r2SCAN+rVV10//rev-vdW-DF2 run on atomic Cl adsorbed on Ni/Si-terminated NiSi(111) precovered with 13.0 Si per nm², 1.16 nm² cell (remark: the same calculation in rev-vdW-DF2 missed its lab check on clean surfaces) finished: chemisorption or physisorption energy (negative if bound) = -3.67 eV, ΔΔE_ads vs. clean surface (positive = weaker binding) = 0.31 eV
rev-vdW-DF2//r2SCAN+rVV10 run on (benzene)(1,3-cyclohexadiene)ruthenium adsorbed on dried amorphous SiO2, with strained, exposed Si and 1.4 free OH per nm², molecularly adsorbed at 0.69 per nm² (remark: the same calculation in r2SCAN+rVV10 missed its lab check; one small patch, and a learned potential made the glass; the surface is metastable, as it has a lower form) finished: E_slab+ads − E_slab − E_ads,free = -0.92 eV
r2SCAN+rVV10 run on NH2 adsorbed on fluorinated monoclinic HfO2(001), with 7.6 bridging F per nm², coverage 0.95 per nm², intact (remark: not checked against measurements; one of several forms of this termination; the surface is metastable, as it has a lower form) finished: E_slab+ads − E_slab − E_ads,free = -1.37 eV
ωB97M-V//r2SCAN+rVV10 run on trifluoroacetylacetone (enol) adsorbed on hydroxylated anatase TiO2(001), with 4.7 terminal OH per nm², molecularly adsorbed at 0.78 per nm² (remark: not checked against measurements; the real surface's reconstruction is left out) finished: E_slab+ads − E_slab − E_ads,free = -0.94 eV
rev-vdW-DF2//r2SCAN+rVV10 run on AlHMe2 adsorbed on Si(100)-(2×1), with one Cl on each dimer atom, coverage 0.85 per nm², intact (remark: not checked against measurements; counts from the monomer, though the vapour can be largely dimers; at best metastable, as a reacted form is lower in r2SCAN+rVV10) finished: E_slab+ads − E_slab − E_ads,free = -0.36 eV
RPBE-D3//r2SCAN+rVV10 run on octafluorocyclobutane adsorbed on bare amorphous InGaZnO4, coverage 0.86 per nm², intact (remark: not checked against measurements; one small patch, and a learned potential made the glass) finished: E_slab+ads − E_slab − E_ads,free = -0.36 eV
HSE06-D3//r2SCAN+rVV10 run on MeCHO adsorbed on bare α-MoO3(010), molecularly adsorbed at 0.77 per nm² (remark: at best metastable, as a reacted form is lower in r2SCAN+rVV10) finished: E_slab+ads − E_slab − E_ads,free = -0.36 eV
ωB97M-V//r2SCAN+rVV10 run on AlMe3 adsorbed on bare Ge(100), with buckled dimers (p(2×2)), molecularly adsorbed at 0.78 per nm² (remark: the same calculation in r2SCAN+rVV10 missed its lab check; counts from the monomer, though the vapour can be largely dimers; at best metastable, as a reacted form is lower in r2SCAN+rVV10) finished: E_slab+ads − E_slab − E_ads,free = -0.75 eV
r2SCAN+rVV10//rev-vdW-DF2 run on cyclo[CH2CH2CH2CH2CHCH] adsorbed on Si-terminated Mo5Si3(110) (remark: the same calculation in rev-vdW-DF2 missed its lab check) finished: chemisorption or physisorption energy (negative if bound) = -1.60 eV, formation energy (reference species: CH4(g), H2(g)) = 4.31 eV
rev-vdW-DF2//r2SCAN+rVV10 run on HNMe2 adsorbed on hydroxylated wurtzite ZnO(0001), with 5.6 bridging OH per nm², molecularly adsorbed at 0.92 per nm² (remark: not checked against measurements; the slab has an unscreened polarization field; a bond of the surface opens) finished: E_slab+ads − E_slab − E_ads,free = -0.97 eV
HSE06-D3//r2SCAN+rVV10 run on RuCp2 adsorbed on β-Si3N4(0001) with 6.0 F and 6.0 NH per nm², coverage 0.67 per nm², intact (remark: not checked against measurements) finished: E_slab+ads − E_slab − E_ads,free = -0.57 eV
rev-vdW-DF2 run on TiCpCl3 adsorbed on Al-terminated γ-TiAl(110) (remark: this method missed its lab check) finished: chemisorption or physisorption energy (negative if bound) = -0.93 eV, reaction energy to form it from solid titanium and gaseous CH4, HCl and H2 = 0.21 eV
rev-vdW-DF2//r2SCAN+rVV10 run on Si(OEt)4 adsorbed on Si0.5Ge0.5(100)-(2×1), with one H on each dimer atom, molecularly adsorbed at 0.82 per nm² (remark: not checked against measurements; one random arrangement of the alloy) finished: E_slab+ads − E_slab − E_ads,free = -0.54 eV
optB88-vdW//rev-vdW-DF2 run on H2O/IrSi(011), Si-terminated, axes b < a < c (remark: the same calculation in rev-vdW-DF2 missed its lab check) finished: chemisorption or physisorption energy (negative if bound) = -0.68 eV
RPBE-D3//r2SCAN+rVV10 run on Ta(NMe2)5 adsorbed on a free sheet of graphene, molecularly adsorbed at 0.77 per nm² (remark: not checked against measurements) finished: E_slab+ads − E_slab − E_ads,free = -0.72 eV
rev-vdW-DF2 run on SiH2Br2/C54-TiSi2(111) (Si-terminated) (remark: this method missed its lab check; some starts fell apart, so it may be short-lived) finished: chemisorption or physisorption energy (negative if bound) = -0.59 eV, formation energy referenced to gas-phase HBr, SiH4 and H2 = -2.11 eV
r2SCAN+rVV10 run on Si2H6 adsorbed on the hydroxylated α-Al2O3 (0001) surface (15.3 bridging OH nm⁻²), molecularly adsorbed at 0.73 per nm² (remark: not checked against measurements) finished: E_slab+ads − E_slab − E_ads,free = -0.39 eV
r2SCAN+rVV10//rev-vdW-DF2 run on surface-bound CH3NH2 on silicon-terminated CoSi2(111) (remark: the same calculation in rev-vdW-DF2 missed its lab check) finished: chemisorption or physisorption energy (negative if bound) = -1.38 eV, formation energy referenced to gas-phase CH4, NH3 and H2 = -0.23 eV
rev-vdW-DF2 run on ZrCl3 adsorbed on Si-terminated ZrSi2(021) (axes c < a < b) (remark: this method missed its lab check) finished: chemisorption or physisorption energy (negative if bound) = -3.45 eV, formation energy, ΔE_form, using solid Zr, HCl gas and H2 gas as references = -6.15 eV
RPBE-D3//r2SCAN+rVV10 run on Si(nPr)Cl3 adsorbed on amorphous Si2N2O with 1.7 NH2, 3.4 OH and 3.4 NH per nm², molecularly adsorbed at 0.85 per nm² (remark: not checked against measurements; one small patch, and a learned potential made the glass; the surface is metastable, as it has a lower form) finished: E_slab+ads − E_slab − E_ads,free = -0.65 eV
rev-vdW-DF2//r2SCAN+rVV10 run on (2,4-dimethylpentadienyl)(ethylcyclopentadienyl)ruthenium adsorbed on bare Cu2O(111), molecularly adsorbed at 0.81 per nm² (remark: not checked against measurements; the surface is metastable, as it has a lower form) finished: E_slab+ads − E_slab − E_ads,free = -1.39 eV
RPBE//rev-vdW-DF2 run on PhEt adsorbed on Mo(111), PhEt: ethylbenzene (remark: the same calculation in rev-vdW-DF2 missed its lab check) finished: chemisorption or physisorption energy (negative if bound) = -0.08 eV, formation energy (reference species: CH4(g), H2(g)) = 8.40 eV
HSE06-D3//r2SCAN+rVV10 run on MoO2Cl2 adsorbed on a free monolayer of WS2, coverage 0.72 per nm², intact (remark: not checked against measurements) finished: E_slab+ads − E_slab − E_ads,free = -0.75 eV
r2SCAN+rVV10//rev-vdW-DF2 run on adsorbed Al(CH3CH(CH3)O)I2 on the Al-terminated (110) facet of Al3Ti (remark: the same calculation in rev-vdW-DF2 missed its lab check) finished: chemisorption or physisorption energy (negative if bound) = -3.06 eV, formation energy relative to Al(s), CH4(g), H2O(g), HI(g) and H2(g) = -3.39 eV
rev-vdW-DF2 run on butanal adsorbed on bare TiN(100), molecularly adsorbed at 0.86 per nm² (remark: the same calculation in r2SCAN+rVV10 missed its lab check) finished: E_slab+ads − E_slab − E_ads,free = -1.20 eV
r2SCAN+rVV10 run on TaF5/(2×2)-O/Ru(0001) with a quarter monolayer of hcp-site O, molecularly adsorbed at 0.99 per nm² (remark: not checked against measurements; counts from the monomer, though the vapour can be largely dimers) finished: E_slab+ads − E_slab − E_ads,free = -1.67 eV
vdW-DF2 run on Si(OEt)4 adsorbed on bare Co(0001), coverage 0.68 per nm², intact (remark: the same calculation in r2SCAN+rVV10 missed its lab check) finished: E_slab+ads − E_slab − E_ads,free = -0.86 eV
rev-vdW-DF2 run on Me2NH/Ni(111) (clean surface), molecularly adsorbed at 1.20 per nm² (remark: the same calculation in r2SCAN+rVV10 missed its lab check) finished: E_slab+ads − E_slab − E_ads,free = -1.19 eV
r2SCAN+rVV10 run on CH2 adsorbed on bare cubic TaN(100), distorted, coverage 0.65 per nm², intact (remark: this method missed its lab check; the thin slab distorts; the surface is metastable, as it has a lower form) finished: E_slab+ads − E_slab − E_ads,free = -4.17 eV
r2SCAN+rVV10//rev-vdW-DF2 run on WF4 adsorbed on the W(110) surface (remark: the same calculation in rev-vdW-DF2 missed its lab check) finished: chemisorption or physisorption energy (negative if bound) = -4.85 eV, formation energy, ΔE_form, using solid W, HF gas and H2 gas as references = -4.57 eV
RPBE-D3//r2SCAN+rVV10 run on HfCl4 adsorbed on bare zinc-blende ZnS(110), molecularly adsorbed at 0.82 per nm² (remark: the same calculation in r2SCAN+rVV10 missed its lab check) finished: E_slab+ads − E_slab − E_ads,free = -0.87 eV
RPBE//rev-vdW-DF2 run on Al(C2H5)3 adsorbed on Al3Sc(111) exposing both Al and Sc atoms (remark: the same calculation in rev-vdW-DF2 missed its lab check) finished: chemisorption or physisorption energy (negative if bound) = -0.05 eV, formation energy, ΔE_form, using solid Al, CH4 gas and H2 gas as references = 4.91 eV